| Compound | Space group | System | Functional | Remark | Result |
|---|---|---|---|---|---|
| first transition state in the aqueous cleavage of the B-O bond of B(OH)2-OSi(OH)3 (a cluster model of borosilicate glass) by water (helped by ethylenediamine) | - | 3 further explicit waters, etchant at 1 mol/L, associative path; at this point: B-O forms | ωB97M-V/SMD//B3LYP-D4 | - | Wiberg bond order between the central B and the leaving O 0.90; IAO net charge q(B) of the central atom 0.91 e; net atomic charge of the leaving O from IAO population analysis -0.89 e; Wiberg bond index of the forming B–O bond 0.30 |
| bare Ir(111) | - | N atom (in N2; bonded to N) of reacted N2O (split into N2 (on Ir) and O (on Ir)), coverage 0.98 per nm² | r²SCAN ΔSCF on r²SCAN+rVV10 geometries | not checked against measurements; other products may be lower | N 1s XPS BE shift (ref. N bonded to N in N2O gas, adsorbate-free surface WF added) -4.00 eV; initial-state part of the N 1s XPS chemical shift relative to nitrogen bonded to one neighboring nitrogen in N2O vapor (work function of the surface before adsorption added) 0.70 eV; core-hole relaxation part of the work-function-corrected ΔEB(N 1s) w.r.t. N bound to a neighbouring N in gas-phase N2O (adsorbate-free surface's φ added) -4.70 eV |
| a-InGaZnO (In:Ga:Zn = 3:1:2) | - | Zn atom (bonded to 4 O; 3.39 Å from the defect) at an O vacancy holding two H (charge +2; as one H on metal and a hydroxyl; the missing O was bonded to 2 In and 1 Ga; nearest metals In at 2.1 Å, In at 2.4 Å, Ga at 2.4 Å, Ga at 3.2 Å and Zn at 3.5 Å) | r2SCAN | such values missed their lab check; a learned potential made the glass; the sign means little, as η is near 1 | ⁶⁷Zn NQCC (C_Q) -26.9 MHz; EFG tensor asymmetry 0.90 |
| a-InGaZnO4 model prepared by cooling at 270 K/ps | - | Zn atom (bonded to 4 O; to 5 O without the defect; 3.40 Å from the defect) at an O vacancy (charge +2; the missing O was bonded to 1 In, 1 Ga and 2 Zn; nearest metals Zn at 1.6 Å, In at 2.3 Å, Zn at 2.3 Å, Ga at 2.7 Å and In at 3.4 Å) | r2SCAN | such values missed their lab check; a learned potential made the glass | ⁶⁷Zn NQCC (C_Q) 19.3 MHz; EFG tensor asymmetry 0.88 |
| SiH2(NHtBu)2 adsorbed on TiN(111), with a full layer of NH in the places of the next N | - | molecular adsorbate, areal density 0.68 nm⁻² | vdW-DF2 | not checked against measurements; an idealized termination | electronic adsorption energy ΔE_ads, exothermic negative -0.75 eV |
| Ge | Fd-3m | 90° Shockley partial, Burgers vector 1/6⟨112⟩, line along ⟨110⟩, glide plane (111), core structure: glide set, with the single-period reconstruction, dipole array with cores 20 Å apart | HSE06 on r²SCAN geometries | not checked against measurements | E_core + Eel + ESF per unit length of dislocation 0.534 eV/Å |
| amorphous Ga-Zn oxide (Ga:Zn = 1:5) | - | Ga atom (neighbours O at 1.78, 1.89, 1.89 and 1.90 Å; nearest metal Zn at 2.79 Å; 4.5 Å from the defect) at an O vacancy holding one H (charge 0; as H on metal; the missing O was bonded to 5 Zn; nearest metals Zn at 2.0 Å, Zn at 2.2 Å, Zn at 2.2 Å, Zn at 2.4 Å and Zn at 2.4 Å) | r2SCAN | not checked against measurements; a learned potential made the glass; it may ionize in a larger cell; this method's Ga and In couplings were 30 to 70% too small in two measured radicals; the isotropic part lacks core polarization; this form is never the stable one in HSE06 | Fermi contact term of the ⁶⁹Ga nucleus 161 MHz; smallest-magnitude principal component of the ⁶⁹Ga HFC tensor 157 MHz; intermediate-magnitude principal value of the ⁶⁹Ga hyperfine tensor 157 MHz; ⁶⁹Ga HFC tensor principal value of greatest magnitude 169 MHz |
| TaNCl3* + HCl* formation from Ta(HCl)NCl3* on the (10-11) plane of ε-TaN with a terminating N layer | - | - | r²SCAN+rVV10//rev-vdW-DF2 | the same calculation in rev-vdW-DF2 missed its lab check; the barrier may be far too high, as the path may not begin at the reactant's lowest pose; no saddle, as the path falls straight to the products; a reactant or product has no intact minimum; further bonds break past the saddle | energy of the highest point on the proposed path relative to the adsorbed reactant 0.63 eV |